Calculated properties

According to LDA (VWN), Ba1 Cl6 Cs1 Ga1 (space group P312) has a calculated band gap of 3.33 eV.

According to r²SCAN, PdTe2 (space group P-3m1) (-1.5% uniaxial strain along [0001]) has a ⟨ε_⊥⟩ of 0.301 %.